Computed values

At the rev-vdW-DF2//r2SCAN+rVV10 level, the etch step (*N)2(*NH)SiH + HF(g) + HF(g) → (*N)(*NH)SiHF + *NH + HF(g) (HF breaking the Si-N back bond (to *N), with a second HF as the proton's relay) on β-Si3N4(0001) with 6.0 Si-H and 6.0 NH per nm² (1.50 nm² cell) (remark: not checked against measurements; a better way to the gas may need less) shows a desorption energy of the gas-phase product of 0.36 eV.
At the HSE06-D3(BJ)//r2SCAN+rVV10 level, the etch step (*O)SiF3 + *Si-F → *O-*Si + SiF4(g) (SiF4 leaving, with a neighbour's F; once the site has reacted with 1 HF) on (0001)-oriented α-quartz (SiO2) with surface fluorine at an areal density of 9.7 atoms/nm² (1.44 nm² cell) (remark: r2SCAN+rVV10 missed its lab check on desorption; a better way to the gas may need less) shows a desorption energy of the gas-phase product of 0.38 eV.
According to rev-vdW-DF2//r2SCAN+rVV10, the etch step (*Si)SiCl3 + *Si-Cl → *Si-*Si + SiCl4(g), where the two that stay were already bonded before the step (SiCl4 leaving, with a neighbour's Cl; once the site has reacted with 2 Cl2; Ge in place of one of the site's Si neighbours) on (2×1)-reconstructed Si(100) carrying one Cl on every dimer atom (1.18 nm² cell) (remark: r2SCAN+rVV10 missed its lab check on desorption; a better way to the gas may need less; a ligand bridges two atoms, which the equation doesn't show; includes the strain of a crowded layer; other bonds change too) has a desorption energy (E_des) of the gas-phase product of 0.32 eV.
According to rev-vdW-DF2//r2SCAN+rVV10, the reaction CH3* + H* → CH4(g) (recombinative desorption) at facing atoms of two dimer rows (Ge-CH3 and Ge-H) on Si(001) 2×1 surface without co-adsorbates (2.36 nm² cell) (remark: not checked against measurements; a bare dimer is flat rather than buckled in some state; a state with two lone dangling bonds may have a lower, spin-polarized form; includes a rearrangement after desorption; its electronic state is in doubt) has an E_des of the gaseous product of -0.67 eV.
At the RPBE//r2SCAN+rVV10 level, the reaction O-H* + Sb(NMe2)3 → O-Sb(NMe2)2* + HNMe2 (first ligand exchange) on hydroxylated (0001) surface of α-Al2O3 with a bridging OH density of 15.3 nm⁻² (1.37 nm² cell) (remark: not checked against measurements; includes a rearrangement after desorption) shows an E_des of the gaseous product of -1.09 eV.
At the RPBE//r2SCAN+rVV10 level, the etch step (*C)3Si• + HF(g) → (*C)3SiF + H(g) (the dangling bond taking F from HF) on 4H-SiC(0001), with one H on each top Si atom (0.98 nm² cell) (remark: not checked against measurements; includes a rearrangement after desorption; on the hexagonally stacked one of this polytype's two terraces) shows a desorption energy of the gas-phase product of -0.35 eV.
According to HSE06-D3(BJ)//r2SCAN+rVV10, the etch step *GaCl2 + *N + HF(g) + HF(g) → *GaCl2-F + *N-H + HF(g), where F is shared with Ga and Ga (HF splitting its H-F bond over GaCl2 and N, with a second HF as the proton's relay) on 3/4-ML Cl-covered GaN(0001) (ML = one Cl per top Ga) (1.05 nm² cell) (remark: not checked against measurements; a better way to the gas may need less; other bonds change too; the polar slab has an unscreened field; the product isn't quite the equation's) has a desorption energy (E_des) of the gas-phase product of 0.02 eV.
At the r2SCAN+rVV10 level, the etch step *RuF4 + *F → RuF5(g) (the Ru is an adatom, and takes F from the terrace) on RuAl(110) with 9.0 F per nm² on its terrace (1.00 nm² cell) (remark: not checked against measurements; includes a rearrangement of the surface; its electronic state is in doubt; other bonds change too; r2SCAN+rVV10's magnetism here may be an artefact; the open-shell product is less sure) shows a desorption energy (E_des) of the gas-phase product of 6.26 eV.